{"compound": "Pb3Au12Sb", "space_group": "Fmm2", "method": "SevenNet-l3i5 (machine-learned potential)", "remark": "without LO-TO splitting", "ω_max(Γ) [cm-1]": 143}